Computed values

Within r²SCAN+rVV10//rev-vdW-DF2, (CH₃)₂NNH₂* → CH₃N(CH₂)NH₂* + H*, Ru(0001), 1.9 chd nm⁻² precoverage (1.59 nm² cell, chd: 1,3-cyclohexadiene) (remark: the same calculation in rev-vdW-DF2 missed its lab check on clean surfaces' barriers; the clean surface's cell may differ in width) is found to have a transition-state energy relative to that on the clean surface, both referenced to the gas phase of 0.72 eV.